SrCu2As2, (100)-oriented film, film thickness ~11 Å, plane indexed on the ordered lattice, Ni replacing the outermost Cu atoms
functional: HSE06
average DOS within approximately ±0.2 eV of the Fermi level: 0.367 states/eV per atom

MnRu2As (110) in Fm-3m, 6.3-Å-thick slab
functional: PBEsol
surface formation energy: 1.7 J m-2

NiPd5Si3 in Amm2
functional: MACE-MPA-0 (machine-learned potential)
remark: doubtful: the cell and its end members may not have kept one structure
mixing enthalpy with respect to P-62m Pd2Si and P-62m Ni2Si: 49.80 meV per atom

Y2Ge3N4O3 (100) in P-42_1m, 7.8-Å-thick slab
functional: r²SCAN
electron affinity (EA): 3.6 eV

Sc2Rh5ZnB2 in P4/mbm, Se_B center, 1 of 8 replaced
functional: r2SCAN+SOC
remark: doubtful: it includes the strain energy of another functional's geometry
substitutional energy: 1.8 eV

Ta5Rh in Cmmm
functional: r²SCAN
V/N: 17 Å3/atom

AmI2 (001) in P2_1/c, 11.4-Å-thick slab
functional: PBEsol+U
magnetic moment per atom: 2.3 μB/atom

Zr2TiGeO8 in C2/m, neutral Ge_Zr center, supercell size: 36 atoms
functional: HSE06
computed largest spacing between adjacent energy levels near the Fermi level: 3.307 eV
computed gap between the highest occupied and lowest unoccupied levels: 3.307 eV

chalcopyrite AgInS2 in I-42d, Ga substituting for In, 1 in 10
functional: HSE06
remark: doubtful: it includes the strain energy of another functional's geometry
substitutional energy: -0.3 eV

MnCu2Ge in Cmcm
functional: HSE06
V/N: 14 Å3/atom

Co3NiAl3 in R3m, Ru_Co center (site 1 of 3), Ru doping level: 16.7%
functional: PBEsol
remark: doubtful
total spin moment m_s of the cell: 6.26 Bohr magnetons

Ti2Pd2In, (100) film, about 11 Å thick (on the ordered crystal's own axes)
functional: r²SCAN
remark: doubtful: the cells may be in different spin or electronic states, so their differences needn't come from the stated change
E_vac − E_F: 3.9 eV

Ga3Al2P4Sb in Imm2, (010) surface, 7.9 Å film
functional: LDA
remark: doubtful: it includes the strain energy of another functional's geometry
surface formation energy: 0.9 J m-2

AuGaTe2 in Ibam
functional: r2SCAN+D3(BJ)
a: 7.181 Å
b-axis lattice constant: 9.642 Å
c-axis length: 6.647 Å
theoretical density: 7.532 g/cm3
average nearest-neighbour interatomic distance: 2.610 Å
mean interlayer spacing ⟨d⟩: 4.821 Å

CsClF2 in C2/m
functional: PBEsol
remark: doubtful
orientationally averaged effective hole mass (harmonic average): 5.403 m0

Mg2Cd2Se3Te in R3m, neutral V_Cd center (next to 4 Se), 32-atom host supercell, chemical potentials taken from the elemental phases
functional: HSE06
remark: doubtful: it includes the strain energy of another functional's geometry
defect formation enthalpy ΔH_f: 4.1 eV

Li2AgMnCl6 in P1
functional: HSE06
formation energy per atom: -1.4 eV atom⁻¹

HfZr2TiN4 (11-20) in P-6m2, 6.2-Å-thick slab
functional: optB88-vdW
average DOS within approximately ±0.2 eV of the Fermi level: 0.536 states/eV per atom

NbMoS3Se in Cm, P_Se center (next to 3 Mo), 1 of 6 replaced
functional: r2SCAN+rVV10
substitutional energy: 1.4 eV

Nb5Te4 (110) in I4/m, 7.3-Å-thick slab
functional: r²SCAN
average DOS within approximately ±0.2 eV of the Fermi level: 0.510 states/eV per atom

Cr3FeCo4 in Fmm2
functional: PBEsol
formation energy per atom: 0.0 eV atom⁻¹

PdNi3 in C2/m, (010) surface, 6.4 Å film
functional: PBEsol
magnetic moment per atom: 0.6 μB/atom

LiPoO2Br (001) in P2_1/m, 21.5-Å-thick slab
functional: HISS
computed energy gap: 3.2 eV

Lu2S2Te in Immm
functional: HISS
electron band mass: 0.34 m0